When MgCd3Te4 (P3m1) is calculated with RS-DDH, the computed energy band gap is 1.9 eV.
We ran OFR2 on MgZnS₂ (P4̄m2) (+2% equibiaxial strain in (001)) and found that its volume per atom is 21 Å³ per atom.
When NbMo₃S₄Se₂Te₂ (P3m1) is calculated with HSE06+D3(BJ), the volume per atom is 19 Å³ per atom.
We ran PBEsol on Ta₂Au (Fmmm) (same cell size and shape as Ta₂Pd) and found that its electronic density of states near the Fermi level (within about 0.2 eV) is 0.627 states/eV per atom and its mean Fermi speed is 5.091 10⁵ m/s.